First-principles data

ordered Ga1.5Al0.5NP (P3m1), Se_N defect (next to 1 Al and 3 Ga), site fraction 1/8 by DFT-r2SCAN -> lattice parameter a 3.607 angstrom, c lattice constant 11.68 angstrom, average bond length at the dopant site (4 nearest neighbors) 2.478 angstrom, atomic volume change ΔΩ/Ω0 5.969 %
Fe3Co2 (P4/mmm), (110) surface, 7.9 Å film by SevenNet-l3i5 (machine-learned potential) -> γ_surf 2.4 J/m²
MgHf2O5 (Cmcm) by MACE-MPA-0 (machine-learned potential) -> cell volume per atom 14 Å³/atom
TlAlMo2O8 (P-3m1) by DFT-r2SCAN -> lattice parameter a 5.566 angstrom, c lattice constant 7.362 angstrom
Cs4BeP2 (R-3m) by DFT-PBEsol -> reciprocal of the direction-averaged inverse hole effective mass 1.069 m0, GH 7.33 GPa, E_VRH 18.99 GPa, single-crystal elastic constant C11 26.92 GPa, single-crystal elastic constant C12 12.67 GPa
Sr4Sn2PO7 (Cmm2), far pair by DFT-PBEsol (remark: doubtful: the moment doesn't fit the electron count, so bands are partly filled on this k-mesh) -> theoretical largest energy gap near the Fermi level 1.379 eV, theoretical energy of the lowest unoccupied state relative to the highest occupied state 0.000 eV
ordered In0.2Al0.8As0.8Sb0.2 (R3m), (11-20) face, film 4.1 angstroms in thickness by DFT-r2SCAN -> electron affinity 3.6 eV
SrIn2SnO6 (R-3), (11-20) face, film 8.3 angstroms in thickness by DFT-r2SCAN -> electron affinity 4.3 eV
Sn2ZrF8 (C2/m), sheet, 2 layers by DFT-HSE06 -> ionization potential 7.2 eV
Cd4Sn8Zn4O15N (Cm) by optPBE-vdW -> theoretical largest energy gap near the Fermi level 0.214 eV, theoretical energy of the lowest unoccupied state relative to the highest occupied state 0.000 eV
TaRuCoAl (F-43m), Zn_Al defect, site fraction 1/8 by DFT-r2SCAN -> lattice parameter a 6.054 angstrom, average bond length at the dopant site (8 nearest neighbors) 2.642 angstrom, atomic volume change ΔΩ/Ω0 -0.294 %
BaPdTe (P6_3/mmc), Sr_Ba defect, site fraction 1/8 by DFT-r2SCAN -> lattice parameter a 4.718 angstrom, c lattice constant 9.050 angstrom, average bond length at the dopant site (12 nearest neighbors) 3.510 angstrom, atomic volume change ΔΩ/Ω0 -1.141 %
RuSn (Pm-3m), neutral v_Sn defect, 32-atom supercell, Sn-rich conditions by rVV10 (remark: doubtful: it includes the strain energy of another functional's geometry) -> E_f 0.8 eV
Ra2FeTaO6 (Fm-3m), neutral v_Fe defect, 40-atom simulation cell by DFT-HSE06 (remark: not the ground state; doubtful: the moment doesn't fit the electron count, so bands are partly filled on this k-mesh) -> theoretical largest energy gap near the Fermi level 1.782 eV, theoretical energy of the lowest unoccupied state relative to the highest occupied state 0.000 eV, cell spin magnetic moment 17 μ_B, maximum atom-resolved spin moment 4.197 μ_B
WAs2 (C2/m), Li_W defect, site fraction 1/12 by TM -> DOS near EF (about ±0.4 eV) 0.372 states/eV per atom
CoSi (P21/c) by DFT-PBEsol -> cell volume per atom 11 Å³/atom